[B3LYP-D4/C-PCM with 12 explicit outer waters] [Cu(H₂PO₄)(H₂O)₄]⁺ cation in water, square pyramidal, doublet, ligand bound by 1 phosphoryl O, protonated at phosphoryl O ×2; ligand, in any protonation state: phosphate: mean bond length from Cu to the ligand's phosphoryl O = 1.955 Å, mean bond length from Cu to water = 2.074 Å, number of hydrogen bonds donated to the outer waters = 9, number of hydrogen bonds accepted from the outer waters = 6